Computed values

2H-AlN, point defect Mn_Al, charge 0, spin 2, about C3v symmetry, nucleus: Mn with 4 N at 1.91 to 1.99 Å, part of the defect and with the most spin; r²SCAN on HSE06 geometries (remark: transition-metal guests' couplings missed their lab check; the orbital term is left out, and may be large); isotropic hyperfine constant a of ⁵⁵Mn: -73.8 MHz; axial hyperfine constant b(⁵⁵Mn) (A∥ = A_iso + 2b): -30.4 MHz